Simulation summary

CuPt-ordered Ga0.5Al0.5As by GGA-PBE -> mean atomic volume 24 Å3/atom
RbAg3BrICl2 (P4/mmm) by GGA-PBEsol -> E_f -0.6 eV per atom
cubic ordered Sc0.75Al0.25N (P-43m), +1.5% [110] uniaxial strain by GGA-PBEsol -> orientationally averaged effective hole mass (harmonic average) 2.014 m_e, strain energy per atom 1.156 meV atom⁻¹, σ_uniaxial (tensile > 0) 1.894 GPa
cubic AlFe (Pm-3m) by r2SCAN meta-GGA -> magnetization M 1.0 μB per atom